Relaxed structures from a DFT study of the aqueous oxidation of the In-As bond of In(OH)2(H2O)-AsH2 (a cluster model of InAs) by Cl2; 3 further explicit waters, multistep oxidation

They can include metastable forms and fragments. Learned potentials proposed many of the starting structures.

An intermediate (1 As, 2 Cl, 12 H, 1 In and 6 O atoms, singlet), relaxed in B3LYP-D4 in a continuum of water:
22
pbc="F F F"
O -1.107 1.051 0.689
In 0.118 -0.084 -0.53
O 1.655 1.627 -0.475
O -0.789 0.772 -2.387
As 1.52 -1.091 2.059
Cl 3.483 0.489 1.803
Cl -0.274 -2.787 2.622
O -1.3 -1.89 -0.209
O -2.702 2.128 -1.162
O 1.449 -1.222 -1.593
H -1.574 0.474 1.313
H 2.34 1.408 0.203
H -1.099 0.114 -3.031
H -1.583 1.325 -2.124
H 2.529 -2.195 2.273
H 1.419 -0.622 3.492
H -1.128 -2.596 -0.855
H -1.104 -2.291 0.673
H -2.613 3.093 -1.177
H -2.202 1.822 -0.352
H 1.704 -1.989 -1.059
H 1.258 2.462 -0.175

An intermediate (1 As, 2 Cl, 12 H, 1 In and 6 O atoms, singlet), relaxed in B3LYP-D4 in a continuum of water:
22
pbc="F F F"
O -1.81 -0.368 0.309
In -0.092 -1.088 -0.569
O 1.519 0.361 -0.278
O -0.535 0.14 -2.444
As 0.811 -2.544 1.732
Cl 2.204 0.937 2.555
Cl -0.487 -2.225 3.511
O 0.197 2.467 -1.346
O -1.595 2.282 0.642
O 0.374 -2.754 -1.661
H -2 -0.839 1.136
H 1.752 0.531 0.694
H -1.459 0.072 -2.734
H -0.374 1.1 -2.24
H 2.144 -2.372 2.416
H 0.738 -4.053 1.72
H -0.469 2.563 -0.61
H 0.413 3.356 -1.664
H -1.177 2.445 1.501
H -1.688 1.288 0.581
H 0.294 -2.537 -2.603
H 1.241 1.239 -0.648

An intermediate (1 As, 2 Cl, 12 H, 1 In and 6 O atoms, singlet), relaxed in B3LYP-D4 in a continuum of water:
22
pbc="F F F"
O -2.64 -0.019 0.102
In -0.427 0.089 0.586
O -0.633 1.724 1.816
O -0.021 -1.667 -0.44
As 2.49 0.401 1.09
Cl 3.809 -1.184 0.214
Cl -3.047 1.887 -2.249
O -0.147 1.331 -1.308
O -0.808 -1.171 2.486
O 1.048 -0.673 -2.668
H -2.871 0.584 -0.663
H -0.423 2.522 1.307
H 0.586 -1.019 -3.446
H 0.577 -2.224 0.081
H 3.269 1.587 0.557
H 3.106 0.389 2.474
H 0.283 0.731 -1.975
H -0.533 -0.735 3.31
H -1.031 1.578 -1.69
H -0.357 -2.032 2.482
H -2.92 -0.908 -0.176
H 0.69 -1.19 -1.89

An intermediate (1 As, 2 Cl, 12 H, 1 In and 6 O atoms, singlet), relaxed in B3LYP-D4 in a continuum of water:
22
pbc="F F F"
O 0.886 -0.587 -0.447
In 0.021 1.115 0.346
O 0.59 2.129 2.035
O 1.385 2.474 -0.884
As -1.499 -0.823 2.124
Cl -1.998 1.877 -0.757
Cl -0.517 -0.154 4.216
O 2.905 0.67 -2.179
O -2.701 -1.668 0.376
O -0.96 -2.074 -1.562
H 1.6 -0.32 -1.056
H 0.327 1.62 2.822
H 1.914 3.069 -0.327
H 2.034 1.918 -1.394
H -1.195 -2.269 2.431
H -2.873 -0.733 2.738
H 2.844 0.657 -3.147
H 3.854 0.621 -1.983
H -2.072 -1.855 -0.389
H -3.084 -2.526 0.622
H -0.216 -1.495 -1.202
H -1.246 -1.645 -2.383

An intermediate (1 As, 2 Cl, 12 H, 1 In and 6 O atoms, singlet), relaxed in B3LYP-D4 in a continuum of water:
22
pbc="F F F"
O 1.26 2.023 -1.416
In -0.037 0.751 -0.417
O -1.088 -0.892 0.421
O -1.607 1.043 -2.031
As 2.123 0.051 1.545
Cl -1.133 2.367 1.124
Cl 4.062 1.069 0.688
O 0.951 -0.919 -1.798
O 0.336 -1.123 2.627
O -3.447 -0.477 -0.836
H 2.138 1.963 -1.007
H -0.839 -1.712 -0.034
H -1.35 0.676 -2.893
H -2.415 0.532 -1.738
H 2.806 -1.289 1.674
H 2.381 0.571 2.939
H 1.786 -0.588 -2.17
H 1.186 -1.74 -1.333
H -0.321 -1.081 1.865
H -0.027 -0.542 3.314
H -4.08 0.012 -0.29
H -2.684 -0.695 -0.233

An intermediate (1 As, 2 Cl, 12 H, 1 In and 6 O atoms, singlet), relaxed in B3LYP-D4 in a continuum of water:
22
pbc="F F F"
O 0.71 -1.441 -1.491
In -0.641 -0.42 -0.267
O 0.994 1.222 -0.247
O -1.545 0.7 -2.025
As 0.804 -1.731 2.098
Cl 2.761 -0.735 2.583
Cl -2.389 -2.2 -0.155
O 3.053 -0.34 -0.983
O -2.445 2.728 -0.558
O -1.527 0.88 1.115
H 0.569 -2.396 -1.411
H 1.877 0.802 -0.438
H -1.931 1.548 -1.659
H -0.887 0.959 -2.691
H 1.352 -3.146 2.086
H 0.294 -1.765 3.526
H 2.255 -0.911 -1.191
H 3.449 -0.734 -0.19
H -3.409 2.817 -0.51
H -2.192 2.107 0.188
H -2.224 0.41 1.597
H 1.074 1.649 0.621

The products' complex (1 As, 2 Cl, 12 H, 1 In and 6 O atoms, singlet), relaxed in B3LYP-D4 in a continuum of water:
22
pbc="F F F"
O -0.891 -2.69 -0.88
In -0.055 -0.62 -1.43
O -1.317 0.181 0.085
O 1.34 -0.927 0.412
As 1.064 2.205 1.991
Cl 1.748 -1.722 -2.694
Cl -1.634 -0.209 -3.29
O 1.008 1.405 -1.59
O -0.1 2.485 0.579
O -1.732 -1.995 1.562
H -1.188 -2.638 0.073
H -1.596 -1.093 1.149
H 2.28 -1.002 0.176
H -2.183 0.386 -0.301
H 0.374 3.136 2.988
H 2.045 3.281 1.541
H 0.817 1.887 -2.411
H 1.298 -0.209 1.074
H -1.05 -2.071 2.246
H -0.652 1.651 0.49
H 0.668 1.974 -0.84
H -0.244 -3.412 -0.928
